First-principles data

Crystal	Symmetry	Theory	Result
NaGe$_2$	I4$_1$/amd	DFT (r2SCAN)	formation energy 0.02 eV per atom
ScCuC	F$\bar{4}$3m	DFT (r2SCAN)	formation energy -0.22 eV per atom
KCr$_9$V$_6$O$_{20}$	P$\bar{1}$	r2SCAN+U	formation energy -2.20 eV per atom
Li$_3$YI$_6$	C2	DFT (r2SCAN)	magnetic moment 0.00 μB per atom